DFT results

According to EAM (force field), D022 Ni3Mo [I4/mmm, #139] has an elastic constant C11 of 136.1 GPa, an elastic constant C12 of 198.0 GPa, an elastic constant C13 of 127.3 GPa, an elastic constant C33 of 159.5 GPa and an elastic constant C44 of 90.42 GPa.

According to PET-OMat-S (machine-learned potential), Ag2MnPbS4 [I-42m] has an elastic constant C11 of 62.78 GPa, an elastic constant C12 of 55.18 GPa, an elastic constant C13 of 45.21 GPa, an elastic constant C33 of 41.88 GPa and an elastic constant C44 of 8.29 GPa.

According to PET-OMat-S (machine-learned potential), ZnMgPb3Te5 [R3m, #160] has an elastic constant C11 of 18.54 GPa, an elastic constant C12 of 68.49 GPa, an elastic constant C13 of 25.79 GPa, an elastic constant C33 of 64.72 GPa and an elastic constant C44 of -19.42 GPa.

According to GGA-PBEsol, NbCsRb2S4 [I-42m, #121] has an elastic constant C11 of 25.32 GPa, an elastic constant C12 of 13.10 GPa, an elastic constant C13 of 14.29 GPa, an elastic constant C33 of 11.64 GPa and an elastic constant C44 of 2.89 GPa.

At the SevenNet-0 (machine-learned potential) level, Ga4Au2Sc [R-3m, #166] (remark: doubtful: it relaxed to a cell whose proportions differ from the given one's by over 8%) shows an elastic constant C11 of 97.09 GPa, an elastic constant C12 of 76.41 GPa, an elastic constant C13 of 68.93 GPa, an elastic constant C33 of 96.23 GPa and an elastic constant C44 of -1.06 GPa.

At the GGA-PBEsol level, VTiSi [P4/nmm, #129] (remark: doubtful: the cell is unstable against strain in DFT) shows an elastic constant C11 of 191.7 GPa, an elastic constant C12 of 212.6 GPa, an elastic constant C13 of 90.09 GPa, an elastic constant C33 of 371.5 GPa and an elastic constant C44 of 99.74 GPa.

According to EAM (force field), Mg3CuNi2 [P-3m1, #164] has an elastic constant C11 of 134.7 GPa, an elastic constant C12 of 69.70 GPa, an elastic constant C13 of 48.87 GPa, an elastic constant C33 of 157.5 GPa and an elastic constant C44 of 15.15 GPa.

According to MACE-MPA-0 (machine-learned potential), ordered Ba0.5Sr0.5Si2 [F-43m, #216] has an elastic constant C11 of 37.92 GPa, an elastic constant C12 of 11.52 GPa and an elastic constant C44 of -5.39 GPa.

At the PET-OMat-S (machine-learned potential) level, Cu2NiRh [Fm-3m, #225] shows an elastic constant C11 of 165.0 GPa, an elastic constant C12 of 177.3 GPa and an elastic constant C44 of 101.6 GPa.

According to PET-OMat-S (machine-learned potential), AuPdZr2 [Fm-3m, #225] has an elastic constant C11 of 119.4 GPa, an elastic constant C12 of 139.3 GPa and an elastic constant C44 of 29.79 GPa.

At the PET-OMat-S (machine-learned potential) level, RhZrTa4 [P4/mmm, #123] shows an elastic constant C11 of 187.4 GPa, an elastic constant C12 of 197.7 GPa, an elastic constant C13 of 134.2 GPa, an elastic constant C33 of 200.3 GPa and an elastic constant C44 of 60.34 GPa.

According to PBEsol+D3(BJ), BiSnCu [F-43m, #216] has an elastic constant C11 of 126.6 GPa, an elastic constant C12 of 57.10 GPa and an elastic constant C44 of -0.12 GPa.

According to GGA-PBEsol, NaBrCl2 [R-3m] (remark: doubtful: the cell is unstable against strain in DFT) has an elastic constant C11 of 10.53 GPa, an elastic constant C12 of 26.74 GPa, an elastic constant C13 of 11.45 GPa, an elastic constant C33 of 15.35 GPa and an elastic constant C44 of 9.28 GPa.

According to MACE-MPA-0 (machine-learned potential), KH3N3C3O3Cl [R3m] has an elastic constant C11 of 24.07 GPa, an elastic constant C12 of 25.50 GPa, an elastic constant C13 of 14.60 GPa, an elastic constant C33 of 28.63 GPa and an elastic constant C44 of 2.02 GPa.

At the EAM (force field) level, ZrPdAl [P63/mmc] shows an elastic constant C11 of 165.2 GPa, an elastic constant C12 of 143.4 GPa, an elastic constant C13 of 73.60 GPa, an elastic constant C33 of 222.5 GPa and an elastic constant C44 of -2.21 GPa.

According to PET-OMAD-S (machine-learned potential), MgSn2S3 [I4/mmm] has an elastic constant C11 of 94.53 GPa, an elastic constant C12 of 59.19 GPa, an elastic constant C13 of 25.35 GPa, an elastic constant C33 of 94.02 GPa and an elastic constant C44 of -18.28 GPa.

According to PET-OMat-S (machine-learned potential), Sr2In2PAs [P-6m2] (remark: doubtful: the cell is unstable against strain in DFT) has an elastic constant C11 of 25.08 GPa, an elastic constant C12 of 51.14 GPa, an elastic constant C13 of 20.26 GPa, an elastic constant C33 of 39.47 GPa and an elastic constant C44 of 11.34 GPa.

At the SevenNet-l3i5 (machine-learned potential) level, ordered Ti0.8Zr0.2 [I4/m, #87] (remark: doubtful: it relaxed to a cell whose proportions differ from the given one's by over 8%) shows an elastic constant C11 of 117.9 GPa, an elastic constant C12 of 112.1 GPa, an elastic constant C13 of 109.4 GPa, an elastic constant C33 of 138.3 GPa and an elastic constant C44 of 22.84 GPa.